Computed values

low-density amorphous InGaZnO₄ (4.75 g/cm³), O atom (bonded to 1 In, 1 Ga and 1 Zn; 3.49 Å from the defect) at an O vacancy (charge +2; the missing O was bonded to 1 In, 1 Ga and 1 Zn; nearest metals Zn at 1.9 Å, In at 2.2 Å, Ga at 2.5 Å, Ga at 3.2 Å and Ga at 3.3 Å)
functional: DFT (r2SCAN)
remark: not checked against measurements; a learned potential made the glass; without the cell's charged background, about 0.2 eV higher per unit of positive charge; with the core hole its sign may differ
initial-state O 1s binding energy relative to the average for oxygen in the defect-free film: 0.01 eV
initial-state oxygen 1s core-electron binding energy minus that of the same atom without the defect: -0.14 eV

β-silicon nitride, C_{Si}-Mg_{Si} pair, charge -2, atom: C with 3 N at 1.32 to 1.43 Å, part of the defect
functional: DFT (r2SCAN)
ground-state partial charge on carbon from Bader analysis: 1.64 e